Simulation summary

amorphous In-Zn oxide (In:Zn = 1:2), Zn atom (with a share of the trapped electrons; neighbours O at 1.96, 2.01 and 2.04 Å; nearest metal In at 2.61 Å; 1.57 Å from the defect) at an O vacancy (charge 0; the missing O was bonded to 1 In and 3 Zn; nearest metals Zn at 1.6 Å, In at 1.6 Å, Zn at 2.2 Å, Zn at 2.8 Å and In at 3.3 Å) / r2SCAN ΔSCF (remark: not checked against measurements; a learned potential made the glass; it may ionize in a larger cell) / XPS chemical shift ΔE_b of the Zn 2p level relative to its mean in the defect-free film -0.11 eV